interstitial O near the interface of amorphous HfO2 on amorphous In2O3, 1.0 Å into the amorphous In2O3 from interface 1, bonded to 1 Hf + 2 In at charge +2, bonded to 2 Hf + 2 In at charge -2
functional: TASK
remark: one site in one model; the glass itself may hold the carrier; the defect moves or rebonds away from this site; not converged with the cell's size; its depth differs with its charge; the same calculation in HSE06 missed its lab check
transition level above valence band of amorphous In2O3 (0/-2): 0.79 eV